First-principles data

Ti(CH3)Cl3 + H2O2 → Ti(OOH)Cl3 + CH4 protolysis transition state in the gas phase, on the singlet surface | ωB97X-D3(BJ) | breaking titanium–carbon bond distance: 2.26 Å | MBO(Ti–C) for the breaking bond: 0.81 | breaking hydrogen–oxygen bond distance: 1.15 Å | MBO(H–O) for the breaking bond: 0.53 | forming Ti–O bond length: 2.13 Å | Mayer bond order (MBO) of the Ti–O bond being formed: 0.76